- Sc3ZnAlIn (I4/mmm): LDA (remark: doubtful: it includes the strain energy of another functional's geometry) E_form -0.46 eV/atom